Calculated properties

DFT-LDA predicts that FeAs (P6₃/mmc) has a net moment of 0.44 μB per atom.